DFT results

Calculations on Mo substituting for Si at the asymmetric 60° grain boundary (-9 3 4)/(-5 -1 20) in C11b MoSi2 (most favorable arrangement found at an antisite density of 1.66 nm⁻²) with RPBE (remark: not checked against measurements; a lower structure may exist) yield a segregation energy from a substitutional site in bulk MoSi2 (negative if bound) (mean per antisite atom) of -3.54 eV. Calculations on Sb on the Si site at the coincidence interface between tetragonal MoSi2(110) and Ti-terminated TiN(111) (solute at the most open of the Si sites, 0.71 nm² of interface per solute, matching 4:9 surface unit cells, rotated 0.1°, TiN at 0.9% and 0.6% strain) with DFT-r2SCAN (remark: not checked against measurements; an idealized interface, with no sites tried inside the TiN) yield a segregation energy from a substitutional site in bulk MoSi2 (negative if bound) of -0.56 eV. With DFT-r2SCAN, we obtain for Mo in place of Si at the MoSi2(110) (tetragonal) / TaN(0001) (WC-type, N-terminated) coincidence interface (substituting for Si 0.3 Å from the interface plane, towards the TaN, one antisite atom per 0.71 nm², matched at 4:9 surface cells, rotated by 0.1°, TaN strained by 2.8% and 2.5%) (remark: not checked against measurements; an idealized interface, with no sites tried inside the TaN; the antisite atom relaxes over 1 Å off that site) a segregation energy from a substitutional site in bulk MoSi2 (negative if bound) of -2.61 eV.